Formula  System  Theory  Remark  Mean anion–cation relative displacement [angstrom]  Path-averaged dynamical charge of the anion [e]
ZrO2 (polar orthorhombic, Pca2_1) with Si on 6.25% of cation sites, dopants filling adjacent cation planes in turn, the planes perpendicular to the orthorhombic c axis of the polar phase  stress-free Zr30Si2O64 supercell, uniform polarization switching through the Pbcm phase, oxygen passing through the cation planes  r2SCAN+rVV10  -  0.761  -2.03
polar orthorhombic Hf0.5Zr0.5O2 (space group 29) with a cation-site Te fraction of 3.12%  stress-free, single Zr16Hf15TeO64 special quasirandom structure, collective polarization reversal through the nonpolar tetragonal intermediate  r2SCAN+rVV10  -  0.567  -1.92
wurtzite AlN with Be on 6.25% of the cation sites and compensating vacancies on 2.08% of the N sites  σ = 0, Al45Be3N47 SQS (one configuration), homogeneous P reversal, wurtzite → h-BN-like → inverted wurtzite  r2SCAN+rVV10  -  1.151  -2.97
polar orthorhombic ZrO2 (space group 29) with cation-site Mg at 3.12% and compensating O vacancies on 1.56% of the O sublattice  (001) film, +2% biaxial strain, Zr31MgO63 SQS cell, homogeneous polarization switching via Pbcm with O crossing the cation planes  r2SCAN+rVV10  -  0.746  -2.05
polar orthorhombic Hf0.5Zr0.5O2 (space group 29) with cation-site Gd at 6.25% and compensating O vacancies on 1.56% of the O sublattice  fully relaxed, one Hf15Zr15Gd2O63 SQS, uniform shift-across (SA) switching path through Pbcm, O passing through the cation planes  r2SCAN+rVV10  -  0.702  -2.02
polar orthorhombic HfO2 (space group 29) with cation-site La at 6.25% and compensating O vacancies on 1.56% of the O sublattice  fully relaxed, one Hf30La2O63 SQS, uniform shift-across (SA) switching path through Pbcm, O passing through the cation planes  r2SCAN+rVV10  -  0.694  -2.05
polar orthorhombic ZrO2 (space group 29) with cation-site Fe at 6.25% and compensating O vacancies on 1.56% of the O sublattice  stress-free, single Zr30Fe2O63 special quasirandom structure, collective polarization reversal through the nonpolar tetragonal intermediate  r2SCAN+rVV10  -  0.511  -1.98
polar o-HfO2 co-doped on the cation sublattice with Sc (3.12%) and Nb (3.12%)  stress-free, single Hf30ScNbO64 special quasirandom structure, collective polarization reversal through the nonpolar tetragonal intermediate  r2SCAN+rVV10  -  0.571  -1.95
polar o-ZrO2 co-doped on the cation sublattice with Sc (12.5%) and Ta (12.5%)  stress-free boundary conditions, one quasirandom Zr24Sc4Ta4O64 simulation cell, whole-cell polarization switching that swaps polar and spacer layers  r2SCAN+rVV10  -  0.572  -1.97
wurtzite-type AlN with boron substituted on 8.33% and lutetium on 8.33% of the cation sites  σ = 0, Al40B4Lu4N48 SQS (one configuration), homogeneous P reversal, wurtzite → h-BN-like → inverted wurtzite  r2SCAN+rVV10  -  1.162  -2.97
In-doped wurtzite Al0.67Sc0.33N with In on 2.08% of cation sites  σ = 0, Al31Sc16InN48 SQS (one configuration), homogeneous P reversal, wurtzite → h-BN-like → inverted wurtzite  r2SCAN+rVV10  -  1.063  -3.02
polar orthorhombic Hf0.5Zr0.5O2 (space group 29) with cation-site Ga at 6.25% and compensating O vacancies on 1.56% of the O sublattice  (001) film, +2% biaxial strain, Hf15Zr15Ga2O63 SQS cell, homogeneous polarization switching via Pbcm with O crossing the cation planes  r2SCAN+rVV10  -  0.783  -2.07
polar o-Hf0.5Zr0.5O2 co-doped on the cation sublattice with Gd (12.5%) and Ta (12.5%)  stress-free, single Hf12Zr12Gd4Ta4O64 special quasirandom structure, collective polarization reversal through the nonpolar tetragonal intermediate  r2SCAN+rVV10  -  0.567  -1.97
polar orthorhombic (Pca21) Hf0.5Zr0.5O2 with Ti on 6.25% of the cation sites  (111) film at +2% biaxial strain, one quasi-random Hf15Zr15Ti2O64 cell, uniform polarization reversal with the polar and spacer layers swapping roles  r2SCAN+rVV10  -  0.489  -1.94
polar orthorhombic (Pca21) HfO2 with Ba on 9.38% of the cation sites and compensating vacancies on 4.69% of the O sites  stress-free, one quasi-random Hf29Ba3O61 cell, uniform polarization reversal through the tetragonal structure  r2SCAN+rVV10  a more distorted form of the stress-free polar phase is lower; the tetragonal structure is no minimum here, so the path may pass by others  0.458  -1.95
Hf0.5Zr0.5O2 (polar orthorhombic, No. 29) doped with La on 6.25% of cation sites and F on 3.12% of anion sites  fully relaxed, one Hf15Zr15La2O62F2 SQS, uniform shift-across (SA) switching path through Pbcm, O passing through the cation planes  r2SCAN+rVV10  -  0.724  -1.97
polar orthorhombic Hf0.5Zr0.5O2 (space group 29) with cation-site Y at 6.25% and compensating O vacancies on 1.56% of the O sublattice  (001)-oriented film at +2% epitaxial strain, biaxial, one Hf15Zr15Y2O63 special quasirandom structure, uniform switching in which polar layers become spacers and vice versa  r2SCAN+rVV10  -  0.488  -1.87
polar orthorhombic Hf0.5Zr0.5O2 (space group 29) with a cation-site Ge fraction of 6.25%  (111) thin film, in-plane biaxial strain -2%, one Hf15Zr15Ge2O64 quasirandom supercell, homogeneous ferroelectric switching with the path passing through the tetragonal polymorph  r2SCAN+rVV10  the tetragonal structure is distorted  0.507  -1.94
La-doped wurtzite AlN with La on 8.33% of cation sites  (0001) layer under equibiaxial strain of +1%, one Al44La4N48 special quasi-random cell, domain-wall-free polarity inversion through the h-BN-like layered structure  r2SCAN+rVV10  -  1.151  -2.99
HfO2 (polar orthorhombic, Pca2_1) with Ce on 12.5% of cation sites, dopants filling adjacent cation planes in turn, the planes perpendicular to the orthorhombic c axis of the polar phase  zero stress, Hf28Ce4O64 supercell, homogeneous switching with the polar and spacer layers exchanging roles  r2SCAN+rVV10  -  0.535  -1.94
polar orthorhombic (Pca21) Hf0.5Zr0.5O2 with Mg on 3.12% of the cation sites and compensating vacancies on 1.56% of the O sites  (111) film at -2% biaxial strain, one quasi-random Zr16Hf15MgO63 cell, uniform polarization reversal through the tetragonal structure  r2SCAN+rVV10  the tetragonal structure is distorted  0.556  -1.97
polar orthorhombic HfO2 (space group 29) with a cation-site Si fraction of 6.25%  (001)-oriented film at +1% epitaxial strain, biaxial, one Hf30Si2O64 special quasirandom structure, uniform switching in which polar layers become spacers and vice versa  r2SCAN+rVV10  the polar phase is strongly distorted  0.394  -1.87
wurtzite Al0.67Sc0.33N co-doped with Ca on 8.33% of cation sites and O on 8.33% of anion sites  σ = 0, Al28Sc16Ca4N44O4 SQS (one configuration), homogeneous P reversal, wurtzite → h-BN-like → inverted wurtzite  r2SCAN+rVV10  -  1.006  -2.94
polar o-ZrO2 co-doped on the cation sublattice with Y (6.25%) and Ta (6.25%)  (001)-oriented film at +2% epitaxial strain, biaxial, one Zr28Y2Ta2O64 special quasirandom structure, uniform switching in which polar layers become spacers and vice versa  r2SCAN+rVV10  -  0.516  -1.89
ZrO2 (polar orthorhombic, No. 29) doped with Ga on 6.25% of cation sites and F on 3.12% of anion sites  fully relaxed, one Zr30Ga2O62F2 SQS, uniform shift-across (SA) switching path through Pbcm, O passing through the cation planes  r2SCAN+rVV10  -  0.763  -1.96
wurtzite-type AlN with magnesium substituted on 4.17% and silicon on 4.17% of the cation sites  σ = 0, Al44Mg2Si2N48 SQS (one configuration), homogeneous P reversal, wurtzite → h-BN-like → inverted wurtzite  r2SCAN+rVV10  -  1.178  -2.97
wurtzite Al0.67Sc0.33N co-doped with Be on 4.17% of cation sites and O on 4.17% of anion sites  σ = 0, Al30Sc16Be2N46O2 SQS (one configuration), homogeneous P reversal, wurtzite → h-BN-like → inverted wurtzite  r2SCAN+rVV10  -  1.052  -2.95
polar orthorhombic Hf0.5Zr0.5O2 (space group 29) with cation-site Ca at 3.12% and compensating O vacancies on 1.56% of the O sublattice  (001) thin film, in-plane biaxial strain -1%, one Zr16Hf15CaO63 quasirandom supercell, homogeneous ferroelectric switching with the path passing through the tetragonal polymorph  r2SCAN+rVV10  -  0.543  -2.00
ZrO2 in the polar orthorhombic Pca2_1 structure with Al replacing 3.12% and Ga replacing 3.12% of the cations, charge-balanced by vacancies on 1.56% of the O sites  stress-free boundary conditions, one quasirandom Zr30AlGaO63 simulation cell, whole-cell polarization switching that swaps polar and spacer layers  r2SCAN+rVV10  -  0.437  -1.98
polar orthorhombic (Pca21) ZrO2  (111) film at -3% biaxial strain, uniform polarization reversal with the polar and spacer layers swapping roles  r2SCAN+rVV10  -  0.620  -1.98
polar orthorhombic (Pca21) HfO2 with Mo on 12.5% of the cation sites and compensating vacancies on 6.25% of the cation sites  stress-free, one quasi-random Hf26Mo4O64 cell, uniform polarization reversal with the polar and spacer layers swapping roles  r2SCAN+rVV10  -  0.479  -1.86
polar orthorhombic Hf0.5Zr0.5O2 (space group 29) with cation-site La at 6.25% and compensating O vacancies on 1.56% of the O sublattice  (001) film, +3% biaxial strain, Hf15Zr15La2O63 SQS cell, homogeneous polarization switching via Pbcm with O crossing the cation planes  r2SCAN+rVV10  -  0.775  -2.11